| Formula | Case | Method | Remark | Lowest of the three principal elastic dipole components, charge +2, Fermi level pinned to the VBM (positive = lattice dilation) [eV] | Intermediate principal double-force moment of the defect (elastic dipole, positive = expansive), charge +2, Fermi level at the top of the valence band [eV] | Largest eigenvalue of the defect force-dipole tensor at charge +2, with the Fermi level at the valence band edge (positive when the defect expands the lattice) [eV] |
|---|---|---|---|---|---|---|
| m-HfO₂ | aluminum–copper complex (Al_Hf–Cuᵢ), lowest-energy structure taken separately for each charge | hybrid DFT (HSE06) | not checked against measurements | -5.5 | 2.9 | 6.1 |